First-principles data

At the HSE06 + Boltzmann transport with a constant mean free path level, CaCoSi (space group P4/nmm) (r2SCAN structure) (remark: not checked against measurements; without dispersion, so weakly bound layers or chains may lie too far apart) shows an orbital magnetoresistance with the field perpendicular to the current (three-axis average, field × mean free path = 100 T nm) of 0.47 %, an orbital magnetoresistance with the field perpendicular to the current (three-axis average, field × mean free path = 1000 T nm) of 16 %, a longitudinal orbital magnetoresistance Δρ/ρ at Bℓ = 100 T nm, averaged over three axes of 0.16 % and a longitudinal orbital magnetoresistance Δρ/ρ at Bℓ = 1000 T nm, averaged over three axes of 5.0 %. At the PBEsol level, La3Se4 (space group I-43d) (r2SCAN structure) (remark: without dispersion, so weakly bound layers or chains may lie too far apart) shows an average carrier speed at the Fermi level of 2.05 ×10⁵ m/s. At the transition-state theory with Eckart tunneling on ωB97M-V//ωB97X-D3(BJ) level, the gas-phase reaction Zr(N(CH3)2)4 + cyclo[NHSiH2NHSiH2] → Zr(cyclo[NSiH2NHSiH2])(N(CH3)2)3 + HN(CH3)2 (second reactant: a molecular model of a silazane ring of two Si; surface modeled: silicon nitride) (remark: not checked against measurements; a structure keeps a stray imaginary mode; overstated, as the saddle lies below the reactants) shows a log₁₀ reaction probability per collision (100 °C, high-pressure limit) of -5.9, a log₁₀ reaction probability per collision (200 °C, high-pressure limit) of -6.0, a log₁₀ reaction probability per collision (300 °C, high-pressure limit) of -6.0 and a log₁₀ reaction probability per collision (400 °C, high-pressure limit) of -6.0. At the ωB97M-V//ωB97X-D3(BJ) level, electron-attachment-induced NH3 loss from gas-phase Ru(CO)(NH3) giving Ru(CO)⁻ (remark: not checked against measurements) shows a 0 K thermochemical threshold energy of 0.25 eV. According to r2SCAN, the Va_Hf–W_Hf complex in m-HfO2 (charge state -2) has a mean Bader charge per atom for 2 O atoms lying 3.2 Å from the defect center of -1.31 e, a Bader charge of one O atom 3.4 Å from the defect center of -1.32 e, a Bader charge of one O atom 3.5 Å from the defect center of -1.27 e, a Bader charge of one Hf atom 3.6 Å from the defect center of 2.59 e, a Bader charge of one O atom 3.8 Å from the defect center of -1.32 e and a Bader charge of one O atom 4.0 Å from the defect center of -1.29 e. According to HSE06 + transition-state theory with a kT/h prefactor, an O vacancy near the interface of amorphous HfO2 on amorphous InGaZn4O7 (6.6 Å into the amorphous InGaZn4O7 from interface 2, total charge 0, reaction: the O vacancy + H2 → 2 H on its cations) (remark: one path at one site in one model; not checked against measurements) has a log10 of the ZPE-corrected forward rate constant in s⁻¹ at 125 °C of 3.8, a log10 of the ZPE-corrected forward rate constant in s⁻¹ at 400 °C of 7.8, a log10 of the reverse-reaction rate per second with zero-point vibrational energy correction, 125 °C of -3.6 and a log10 of the reverse-reaction rate per second with zero-point vibrational energy correction, 400 °C of 3.4. According to PBEsol (partly with r²SCAN force constants) + T-matrix and Boltzmann transport, the point defect N_C in C (space group No. 227) (q = +1, without phonon-carrier scattering) (remark: the same calculation in r2SCAN missed its lab check on dopants that give free carriers) has a lattice thermal conductivity at 300 K for a defect concentration of 1 × 10¹⁷ cm⁻³ of 2310 W/(m K), a lattice thermal conductivity (LTC) with 1 × 10^18 defects/cm^3 at T = 300 K of 2310 W/(m K), a κL at 300 K with 1 × 10¹⁹ defects/cm³ of 2240 W/(m K), a κL at 300 K with 1 × 10²⁰ defects/cm³ of 1880 W/(m K) and a κL at 300 K with 1 × 10²¹ defects/cm³ of 1210 W/(m K). At the RPBE//rev-vdW-DF2 level, cyclo[C(CH2CH3)CH2CH2CH2CH] adsorbed on Al/Ni-terminated NiAl(110) (remark: the same calculation in rev-vdW-DF2 missed its lab check) shows an adsorption energy (negative values indicate binding) of 0.31 eV and a ΔEf [CH4(g)/H2(g) reference] of 7.11 eV. According to B2GP-PLYP-D3(BJ)//ωB97X-D3(BJ), the gas-phase dissociative ionization e⁻ + ScEtCl2 → ScCl2⁺ + C2H5 + 2 e⁻ (remark: not checked against measurements) has a 0 K thermochemical threshold energy of 10.02 eV. At the transition-state theory on r²SCAN+rVV10 level, the reaction [C5H7O2]* + Mo(C6H6)2 → [C5H7O2]Mo(C6H6)* + C6H6 at a full inhibitor layer of acetylacetone (enol) (bound by Hacac → C5H7O2* + ½ H2; 3.3 per nm²) on bare Mo(110) slab (surface cell area 1.54 nm², p = 10 Pa) (remark: not checked against measurements; from a constrained structure, not a true saddle; the true top may be higher; with estimated vibrations) shows a kB T² d ln k/dT for the reaction from the adsorbed state at 250 °C of 1.37 eV, a log10 of the attempt frequency for reaction from the adsorbed state in s⁻¹ at 250 °C of 11.8 and a log k (base 10, k in s⁻¹) for the surface reaction from the adsorbed state at 250 °C of -1.5. According to r²SCAN+rVV10, the reaction Si-CH3 + H2 → Si-H + CH4 of one molecule with one Si-CH3 bond in amorphous organosilicate dielectric (SiCOH) averaging 0.67 methyl groups per silicon atom (simulated as Si27C18O45H54) (transition state for one representative 1.84 Å Si–C bond, attacked Si coordinated by 3 O and 1 C, leaving C by 3 H and 1 Si at 110°, 110° and 111° to that bond) (remark: the glass is a bond-switching model; other bonds change too) has an imaginary vibrational frequency with the remaining glass atoms frozen of 1275 1/cm, a d(Si–C) between the attacked and leaving atoms of 2.17 Å, a Si(attacked)–H(attacking, from the molecule) distance of 1.68 Å, a H···H distance (attacking atom of the molecule to transferred atom) of 1.13 Å and a d(C_leaving–H_transferred) of 1.35 Å. According to r²SCAN on HSE06 geometries, the point defect Va_Ga in GaP (charge 0, spin 3/2, about Td symmetry, nucleus: Ga with 4 P at 2.36 Å, 4.58 Å from the atom with the most spin, mean of 12 alike) (remark: the isotropic part lacks core polarization; in a test radical the isotropic part was over 25% off the all-electron value) has a Fermi contact term for ⁶⁹Ga of -3.70 MHz and a Ga-69 dipolar hyperfine constant A_dip (A∥ = A_iso + 2A_dip) of -0.14 MHz. According to r2SCAN, an O atom (bonded to 2 In and 1 Zn; 3.57 Å from the defect) at interstitial H (charge -1; as a hydroxyl; nearest metals Ga at 2.4 Å, In at 2.6 Å, In at 2.7 Å, Ga at 2.7 Å and Ga at 2.9 Å) in amorphous InGaZnO4 of low density (5.53 g/cm³) (remark: such values missed their lab check; a learned potential made the glass; metals trap two of the electrons, and in HSE06 such forms are almost never as stable as charge +1) has a ¹⁷O quadrupolar coupling constant C_Q of 2.91 MHz and a η (EFG) of 0.64. At the HSE06 level, an O vacancy near the interface of monoclinic HfO2(001) on amorphous SiO2 (interface 1 + 5.9 Å into m-HfO2, 3 hafnium neighbours) (remark: one site in one model) shows a total spin magnetization in charge state +2 of 0.00 Bohr magnetons and a closest Hf–Hf distance across the vacancy at charge +2 of 3.60 Å. According to scalar-relativistic r²SCAN, a single gas-phase pair of neutral C and Ar atoms (lowest state found, head-on (180° c.m. scattering), c.m. energies) (remark: not checked against measurements) has a minimum internuclear distance at a collision energy of 1000 eV of 0.3133 Å and a minimum internuclear distance at a collision energy of 3000 eV of 0.1838 Å. According to r²SCAN-D4//ωB97X-D3(BJ), dissociative electron capture by gaseous VCl3(NCO) to give VCl2(NCO) + Cl⁻ (remark: not checked against measurements) has a 0 K thermochemical threshold energy of -0.06 eV.